{"compound": "CoCuKCl5", "space_group": "C2/c", "method": "r²SCAN+U+rVV10", "electrons per atom (filled shells, K 3p)": 6.0, "band centre from the valence band top (filled shells, K 3p) [eV]": -11.77, "electrons per atom (filled shells, Cu 3d)": 9.4, "band centre from the valence band top (filled shells, Cu 3d) [eV]": -2.15, "electrons per atom (filled shells, Co 3d)": 7.2, "band centre from the valence band top (filled shells, Co 3d) [eV]": -3.06}